Calculated properties

## Ag5Cu3 (space group P4/mmm, No. 123), +0.75% axial strain in the [110] direction
EAM (force field) results
lowest Γ-point phonon frequency excluding acoustic modes (imaginary reported as negative): 51.58 1/cm

## MgAg2SiS4 (space group I-42m, No. 121), external pressure of 2 GPa
RS-DDH+SOC results
calculated energy band gap: 2.99 eV

## HSbS2 (space group C2/m, No. 12), (010)-plane biaxial strain: +2.4%, cell clamped out of plane
DD-PBE0+SOC results
calculated energy band gap: 2.04 eV

## LaZn2P2 (space group I4/mmm, No. 139), at the lattice parameters of LaCu2P2
r2SCAN meta-GGA results
lowest Γ-point phonon frequency excluding acoustic modes (imaginary reported as negative): 103.2 1/cm